Formula	Space group	Functional	Result
Zn$_{3}$SeTe$_{2}$	Cc	DFT (PBEsol)	mean separation ⟨d⟩ between tellurium and its 4 closest neighbors 2.619 Å
K$_{4}$Li$_{4}$Te$_{3}$Se	Pm	r2SCAN meta-GGA	mean separation ⟨d⟩ between tellurium and its 4 closest neighbors 2.933 Å; mean separation ⟨d⟩ between selenium and its 4 closest neighbors 2.798 Å
Hg$_{6}$S$_{2}$Te$_{3}$Se	P1	r2SCAN meta-GGA	mean separation ⟨d⟩ between tellurium and its 4 closest neighbors 2.835 Å
Ag$_{2}$Al$_{2}$TeSe$_{3}$	Pm	r2SCAN meta-GGA	mean separation ⟨d⟩ between tellurium and its 4 closest neighbors 2.702 Å; mean separation ⟨d⟩ between selenium and its 4 closest neighbors 2.553 Å